{"compound": "rhombohedral CoIn2GeO6", "space_group": "R3", "method": "r²SCAN+U", "volume [Å³/atom]": 11.1}
{"compound": "Ca2Rh3As2", "space_group": "C2/m", "method": "r2SCAN", "volume [Å³/atom]": 18.6}
{"compound": "orthorhombic BiIrS", "space_group": "Pca21", "method": "r2SCAN", "volume [Å³/atom]": 19.8}
{"compound": "ZrPt4Zn3", "space_group": "Pmma", "method": "r2SCAN", "volume [Å³/atom]": 15.3}
{"compound": "hexagonal ordered Hf0.5Zr0.5Ni3", "space_group": "P63/mmc", "method": "r2SCAN", "volume [Å³/atom]": 12.7}
{"compound": "triclinic Fe2H2Br7", "space_group": "P1", "method": "r²SCAN+U+rVV10", "volume [Å³/atom]": 27.2}
{"compound": "monoclinic Ca2Pt2Ga3Ge", "space_group": "Cm", "method": "r2SCAN", "volume [Å³/atom]": 18.9}
{"compound": "Rb3NpS4", "space_group": "P2/c", "method": "r²SCAN+rVV10", "volume [Å³/atom]": 30.9}